Calculations on the reaction OH* + EtOH → OEt* + H2O (surface group's replacement) on hydroxylated monoclinic HfO2(-111), with 2.3 terminal OH and 2.3 bridging OH per nm² (1.31 nm² cell) with r2SCAN+rVV10 yield a final length of the Hf-O bond formed in the reaction of 2.17 angstrom.